We ran r2SCAN meta-GGA on SiGe (F-43m) with Se on 1.56% of the Si sites (3.7×10²⁰ cm⁻³) (ordered alloy, periodic array of neutral dopants, at the undoped r2SCAN lattice, site symmetry -43m, no spin-orbit coupling) (remark: not checked against measurements; its carriers are neither clearly free nor bound) and found that its energy of the conduction valley at L relative to the band edge (undoped host) is 0.421 eV.
We ran TASK on r²SCAN geometries on GaSb:Zn (F-43m, N_Zn = 5.5×10²⁰ cm⁻³, 3.12% of Ga sites) (non-SOC calculation, ordered array of charge-neutral dopants, undoped r2SCAN+rVV10 cell parameters) (remark: not checked against measurements) and found that its energy of the conduction valley at L relative to the band edge (undoped host) is 0.225 eV, its change on doping in the energy of the conduction valley at L relative to the band edge is -0.020 eV, its energy of the conduction valley at 0.81 of the way from Γ to X relative to the band edge (undoped host) is 0.684 eV and its change on doping in the energy of the conduction valley at 0.81 of the way from Γ to X relative to the band edge is -0.029 eV.
We ran r2SCAN meta-GGA on GaSb:O (F-43m, N_O = 2.7×10²⁰ cm⁻³, 1.56% of Sb sites) (dopants neutral and periodically arranged, cell fixed at undoped r2SCAN+rVV10, Wyckoff site symmetry 3m, no SOC) (remark: not checked against measurements; another form is close in energy, and other methods may prefer it) and found that its energy of the conduction valley at L relative to the band edge (undoped host) is 0.194 eV and its energy of the conduction valley at 0.81 of the way from Γ to X relative to the band edge (undoped host) is 0.558 eV.
We ran LAK on r²SCAN geometries on GaP:Se (F-43m, [Se] = 1.5×10²¹ cm⁻³, 6.25% of the P sublattice) (neutral dopants on a regular lattice, r2SCAN cell of the dopant-free crystal, SOC off) (remark: not checked against measurements) and found that its energy of the conduction valley at L relative to the band edge (undoped host) is 0.234 eV, its change on doping in the energy of the conduction valley at L relative to the band edge is 0.008 eV, its energy of the conduction valley at Γ relative to the band edge (undoped host) is 0.657 eV and its change on doping in the energy of the conduction valley at Γ relative to the band edge is -0.071 eV.
We ran TASK on r²SCAN geometries on GaAs:Sb (F-43m, N_Sb = 6.9×10²⁰ cm⁻³, 3.12% of As sites) (neutral dopants on a regular lattice, r2SCAN cell of the dopant-free crystal, SOC off) (remark: not checked against measurements) and found that its energy of the conduction valley at L relative to the band edge (undoped host) is 0.337 eV and its change on doping in the energy of the conduction valley at L relative to the band edge is 0.000 eV.
When SiGe:Mn (F-43m, N_Mn = 7.3×10²⁰ cm⁻³, 3.12% of Si sites) (ordered alloy, periodically repeated neutral dopants, lattice constants fixed at the undoped r2SCAN values, no SOC) is calculated with r2SCAN meta-GGA (remark: not checked against measurements; its carriers are neither clearly free nor bound), the energy of the conduction valley at L relative to the band edge (undoped host) is 0.421 eV and the change on doping in the energy of the conduction valley at L relative to the band edge is 0.026 eV.